Q: What does r²SCAN+D3(BJ) give for Hf3SnSe8 (P-3m1)?
A: The electronic density of states near the Fermi level (within about 0.4 eV) is 0.117 states/eV per atom.